Calculated properties

According to RPBE//r²SCAN+rVV10, the reaction HBr(g) → HBr(surface, split or whole) on originally adsorbate-free amorphous InGaZnO4 following an uptake of 1.7 HBr per nm² (1.16 nm^2 surface supercell) (remark: not checked against measurements; a rebuilt layer, which a real surface needn't reach; one patch of a glass that a learned potential made) has a cumulative average reaction energy up to this coverage, starting from zero of -1.84 eV and a mean ΔE_rxn from 0.9 nm⁻² up to this coverage of -1.68 eV. At the r²SCAN+rVV10 level, the reaction O(surface) + 1/2 S2(g) → S(surface) + 1/2 O2(g) on initially bare anatase TiO2(101), after replacing 1.7 O per nm² by S (1.16 nm² cell) (remark: not checked against measurements) shows a cumulative average reaction energy up to this coverage, starting from zero of 1.87 eV. According to HSE06//r²SCAN+rVV10, the reaction O(surface) + F2(g) → 2 F(surface) + 1/2 O2(g) on rearranged form of amorphous SiO2 with F, after replacing 4.1 O per nm² by 2 F each (1.45 nm² cell) (remark: not checked against measurements; a rebuilt layer, which a real surface needn't reach; one patch of a glass that a learned potential made) has a cumulative average reaction energy up to this coverage, starting from zero of -4.07 eV. According to r²SCAN+rVV10, the reaction OH(surface) + HBr(g) → Br(surface) + H2O(g) on hydroxylated β-Ga2O3(010) surface (5.8 terminal OH nm⁻², 5.8 bridging OH nm⁻²) after substitution of Br for 2.9 OH nm⁻² (1.37 nm^2 surface supercell) (remark: not checked against measurements) has a cumulative average reaction energy up to this coverage, starting from zero of -0.69 eV and a mean ΔE_rxn from 0.7 nm⁻² up to this coverage of -0.68 eV. According to r²SCAN+rVV10, the reaction HF(g) → HF(surface, split or whole) on initially clean (0001) facet of α-phase Al2O3 with HF adsorbed to a surface density of 7.3 × 10¹⁴ molecules/cm² (1.37 nm^2 surface supercell) (remark: not checked against measurements; a rebuilt layer, which a real surface needn't reach) has a cumulative average reaction energy up to this coverage, starting from zero of -2.11 eV and a mean ΔE_rxn from 5.1 nm⁻² up to this coverage of -1.57 eV. At the RPBE//r²SCAN+rVV10 level, the reaction HBr(g) → Br(surface) + 1/2 H2(g) on initially clean Mo(110) after adsorption of 14.3 Br atoms per nm² (0.84 nm^2 surface supercell) (remark: r2SCAN+rVV10 missed its lab check; a rebuilt layer, which a real surface needn't reach) shows a cumulative average reaction energy up to this coverage, starting from zero of -0.63 eV. According to rev-vdW-DF2//r²SCAN+rVV10, the reaction O(surface) + 2 HF(g) → 2 F(surface) + H2O(g) on initially clean m-HfO2(001) after O → 2 F exchange at 5.7 O/nm² (rearranged structure) (1.05 nm^2 surface supercell) (remark: not checked against measurements) has a cumulative average reaction energy up to this coverage, starting from zero of -2.18 eV and a mean ΔE_rxn from 2.8 nm⁻² up to this coverage of -1.80 eV. At the rev-vdW-DF2//r²SCAN+rVV10 level, the reaction O(g) → O(surface) on initially clean Pt(111) after adsorption of 3.7 O atoms per nm² (0.80 nm^2 surface supercell) (remark: r2SCAN+rVV10 missed its lab check; r2SCAN+rVV10's magnetism here may be an artefact) shows a cumulative average reaction energy up to this coverage, starting from zero of -4.36 eV.